First-principles data

Compound; Space group; Case; Functional; Remark; Overall reaction energy per atom removed [eV]
bulk Al₂O₃ crystal; R-3c; etch reaction 1/2 Al2O3(s) + 3 CH3OH(g) → Al(OCH3)3(g) + 1.5 H2O(g); rev-vdW-DF2//r²SCAN+rVV10; only r2SCAN+rVV10 has a lab check's verdict; 2.15
bulk MgO crystal; Fm-3m; etch reaction MgO(s) + 2 CH3COOH(g) → Mg(CH3COO)2(g) + H2O(g); r²SCAN+rVV10; -; 1.00
bulk InF3; R-3c; etch reaction InF3(s) + HI(g) → InF2I(g) + HF(g); rev-vdW-DF2//r²SCAN+rVV10; only r2SCAN+rVV10 has a lab check's verdict; 1.92
fluorinated (1̄11) surface of monoclinic HfO₂ with 18.3 F atoms per nm²; -; reaction Hf* + 4 F* + 2 PMe3(g) → Hf vacancy + HfF4(PMe3)2(g) at a top Hf atom (originally bonded to already come out onto the surface, 6.3 Å from its site, and has 6 F), 1.31 nm² supercell with the surface rebuilt; HSE06-D3(BJ)//r²SCAN+rVV10; "not checked against measurements; the surface has many rebuilt forms, and lower ones may exist; the surface is metastable, as it has a lower form"; 0.91
amorphous HfF4; -; reaction Hf* + 4 F* + 4 Hhfac(g) → Hf vacancy + Hf(hfac)4(g) + 4 HF(g) at a top Hf atom (originally bonded to 6 F), 1.39 nm² cell; ωB97M-V//r²SCAN+rVV10; "r2SCAN+rVV10 missed its lab check on which materials etch; one site of one small amorphous model"; 2.08
ScF3(100) at its fivefold site; -; reaction Sc* + 3 F* + CO(g) → Sc vacancy + ScF3(CO)(g) at a top Sc atom (originally bonded to 5 F), 1.62 nm² cell; HSE06-D3(BJ)//r²SCAN+rVV10; "not checked against measurements; the vacancy's form may be peculiar to r2SCAN+rVV10"; 5.25
bulk AgCl crystal; Fm-3m; etch reaction AgCl(s) + CH4(g) → Ag(CH3)(g) + HCl(g); rev-vdW-DF2//r²SCAN+rVV10; only r2SCAN+rVV10 has a lab check's verdict; 3.33
pristine wurtzite ZnO(101̄0); -; reaction Zn* + 2 H(Me2amd)(g) → Zn vacancy holding 2 H + Zn(Me2amd)2(g) (Me2amd = N,N'-dimethylacetamidinate) at a top Zn atom (originally bonded to 3 O), surface unit cell of 1.34 nm²; HSE06-D3(BJ)//r²SCAN+rVV10; r2SCAN+rVV10 missed its lab check on which materials etch; 0.15
(010)-oriented YF₃ surface; -; reaction Y* + 3 F* + Al(CH3)3(g) → Y vacancy + YF2(CH3)(g) + AlF(CH3)2(g) at a top Y atom (originally bonded to 8 F), surface unit cell of 1.66 nm²; RPBE//r²SCAN+rVV10; r2SCAN+rVV10 missed its lab check on which materials etch; 4.10
bulk LaF₃ crystal; P-3c1; etch reaction LaF3(s) + 2 PMe3(g) → LaF3(PMe3)2(g); RPBE//r²SCAN+rVV10; only r2SCAN+rVV10 has a lab check's verdict; 1.45
amorphous-state AlF₃; -; reaction Al* + 3 F* + 3 H(Me2amd)(g) → Al vacancy + Al(Me2amd)3(g) + 3 HF(g) (Me2amd = N,N'-dimethylacetamidinate) at a top Al atom (originally bonded to 5 F), surface unit cell of 1.39 nm²; HSE06-D3(BJ)//r²SCAN+rVV10; "r2SCAN+rVV10 missed its lab check on which materials etch; one site of one small amorphous model"; 4.66
bulk ZrF₄ crystal; C2/c; etch reaction ZrF4(s) + Hdmae(g) → ZrF3(dmae)(g) + HF(g) (dmae = 2-dimethylaminoethoxide); ωB97M-V//r²SCAN+rVV10; only r2SCAN+rVV10 has a lab check's verdict; 2.31